## TaNbMoP3 [R3]
DFT (PBEsol) results
remark: without LO-TO splitting
highest zone-center phonon: 396 cm-1

## tetragonal LiCuH [P4/mmm, #123], keeping the LiPdH lattice
DFT-LDA results
density of states within about 0.2 eV of the Fermi level: 0.233 states/eV per atom
mean Fermi velocity: 8.620 10⁵ m/s

## Ag2HgPbTe4 [I-42m]
DFT-LDA results
remark: doubtful: it includes the strain energy of another functional's geometry
formation energy: -0.02 eV/atom

## trigonal Ti3VC2As2 [P3m1, #156], keeping the Ti3VC2Sb2 lattice
HSE12 results
calculated band gap: 0.00 eV

## hexagonal CaAg2Sn3 [P6/mmm, #191]
HSE06 hybrid DFT results
formation energy: -0.14 eV/atom

## tetragonal MgYSn2 [P4/mmm, #123]
rVV10 results
volume: 25.1 Å³/atom

## B2 ruthenium monoaluminide, under uniaxial strain of -3% in the [111] direction
r2SCAN meta-GGA results
remark: without LO-TO splitting
highest zone-center phonon: 370 cm-1

## cubic cadmium monoxide (CdO) [Fm-3m, #225], +2.4% biaxial strain parallel to (001), zero out-of-plane strain
PET-OMat-S (machine-learned potential) results
energy relative to the unstrained cell: 12.14 meV/atom
mean in-plane stress, positive in tension: 5.575 GPa